compound; space group; case; method; remark; result
tetragonal In2SbSe; No. 123; (110)-oriented surface, 11.9 Å film; LDA; doubtful; density of states within about 0.2 eV of the Fermi level 0.335 states/eV per atom
tetragonal TiVAl2; No. 139; (100)-oriented surface, 11.6 Å film; MVS; -; density of states within about 0.2 eV of the Fermi level 0.627 states/eV per atom
TaFe; Pm-3m; (110) surface, 8.6 Å film; GGA-PBEsol; -; "density of states within about 0.2 eV of the Fermi level 0.834 states/eV per atom; spin polarisation near the Fermi level 32.93 %; largest spin moment on one atom 0.792 μB; magnetocrystalline anisotropy (positive for an easy axis) 0.044 meV/atom; magnetocrystalline anisotropy per area of the film (positive for an easy axis) 0.438 mJ/m²; orbital moment of the most magnetic element 0.015 μB"
tetragonal CrTiZrN3; No. 107; -; LDA; -; "density of states within about 0.2 eV of the Fermi level 0.396 states/eV per atom; spin polarisation near the Fermi level 2.08 %; largest spin moment on one atom 2.324 μB"
orthorhombic TiCo5; No. 65; (100)-oriented surface, 7.0 Å film; GGA-PBEsol; doubtful; "density of states within about 0.2 eV of the Fermi level 1.234 states/eV per atom; spin polarisation near the Fermi level -60.47 %; largest spin moment on one atom 1.685 μB"
monoclinic ScHf5C6; No. 12; (010)-oriented surface, 9.8 Å film; HSE06; -; density of states within about 0.2 eV of the Fermi level 0.282 states/eV per atom
hexagonal Bi3Se3O; No. 176; (0001)-oriented surface, 9.0 Å film; GAM; -; density of states within about 0.2 eV of the Fermi level 0.286 states/eV per atom
WIr; -; (110) film, about 8 Å thick, with Al for the outermost Ir; TASK; -; density of states within about 0.2 eV of the Fermi level 0.604 states/eV per atom